Simulation summary

lead(II) titanate (Imma, orthorhombic)
functional: DFT (r2SCAN)
per-atom electron population of the occupied O(2p) states: 4.9
occupied O 2p band centre relative to the VBM: -2.73 eV

La<sub>4</sub>IrSi (P2<sub>1</sub>/m, monoclinic)
functional: DFT (r2SCAN)
Drude plasma energy ħΩ_p: 2.05 eV
Fermi velocity v<sub>F</sub> (rms): 2.29 ×10⁵ m/s
ρ<sub>0</sub> × λ: 29.0 ×10⁻¹⁶ Ω m²
lowest plasma frequency ω<sub>p</sub>: 1.86 eV
maximum plasma energy ħω_p: 2.14 eV
product of resistivity and electron mean free path along the most favourable axis: 27.1 ×10⁻¹⁶ Ω m²